Simulation summary

| Compound | Symmetry | Method | Remark | Mixing energy relative to Na3OCl and Na3OBr in the Pm-3m structure [meV atom⁻¹] |
|---|---|---|---|---|
| BrClNa6O2 | Fm-3m, #225 | LDA | doubtful: it includes the strain energy of another functional's geometry | 1.059 |